DFT results

formula	system	functional	remark	Mo 3d5/2 binding energy (referenced to the Fermi level, calibrated to one measured line) [eV]	Mo 3d5/2 CLS relative to the substrate component [eV]	Mo 3d5/2 initial-state shift vs. the substrate line [eV]	final-state contribution to the Mo 3d5/2 core-level shift relative to the substrate peak [eV]
clean Mo(110)	surface Mo atom (bonded to 10 Mo, and to Al of the adsorbate; 0.1 Å below the adsorbate-free surface's top heavy atom) beside intact adsorbed AlCl3, adsorption density 0.89 nm⁻²	r²SCAN ΔSCF on r²SCAN+rVV10 geometries	its lab check passed, but had no case like this; at best metastable, as a reacted form is lower	227.40	-0.49	-0.46	-0.03